First-principles data

At the HSE06 + spin-orbit coupling level, holes in MgGeAs2 (I-42d) shows a Seebeck coefficient at 600 K (doping 1e+18 per cm³) of 534 μV/K, a Seebeck coefficient at 600 K (doping 1e+19 per cm³) of 344 μV/K, a Seebeck coefficient at 600 K (doping 1e+20 per cm³) of 191 μV/K and a Seebeck coefficient at 600 K (doping 1e+21 per cm³) of 82 μV/K.